Simulation summary

Within r²SCAN, orthorhombic RhCaTlF6 in Imma, #74 is found to have a computed least direct gap with spin-orbit coupling of 1.69 eV.
Within r²SCAN+rVV10, CsAcTiS4 in P21/m is found to have a computed least direct gap with spin-orbit coupling of 2.65 eV.